First-principles data

a Ge vacancy near the interface of SiO2 on Si0.75Ge0.25(001) strained to Si, 4.7 Å into the Si0.75Ge0.25 from interface 2, at a site bonded to 1 Ge + 3 Si by hybrid DFT (HSE06) (remark: one site in one model; one charge is only metastable; a nearby site is lower; a lower state of another sort isn't counted; this method missed its lab check) → +1/0 trap level above the Si0.75Ge0.25 valence band edge -0.07 eV, conduction band minimum of Si0.75Ge0.25 minus the (+1/0) charge transition level 0.98 eV, Fermi level above the amorphous SiO2 VBM at which charge states +1 and 0 have equal formation energy 4.33 eV, thermodynamic transition level (+1/0), energy below the conduction band minimum of amorphous SiO2 3.14 eV